DFT results

HISS run on CoNi4Cu3 (P2/m), +1% biaxial strain in the (001) plane (remark: doubtful) finished: average of the two in-plane principal stresses (tension taken as positive) = 2.474 GPa